Computed values

Crystal & System & Method & Remark & Pseudocubic short-axis length [Å] & Intermediate pseudocubic lattice parameter [Å] & Pseudocubic long-axis length [Å] \\
\hline
P42/nmc tetragonal HfO$_{2}$, Na on 6.25% of cation sites, compensating O vacancies on 4.69% of O sites & no applied stress, one SQS realization with cell contents Hf$_{30}$Na$_{2}$O$_{61}$ & LDA & not checked against measurements; the tetragonal cell is distorted, and is tetragonal only on average & 5.030 & 5.040 & 5.066 \\